With PET-OMat-S (machine-learned potential), we obtain for Ba2Cu4Zn5 (C2/m) a formation energy of -0.10 eV/atom.

With PBEsol, we obtain for a Hᵢ× center in Ti₄Co₇Ge₆ (titanium cobalt germanide) (No. 229) (34-atom supercell) (remark: doubtful: the average over energy may be far from the value at the Fermi level itself, and can even change the other way) a density of states within about 0.4 eV of the Fermi energy of 0.792 states/eV per atom.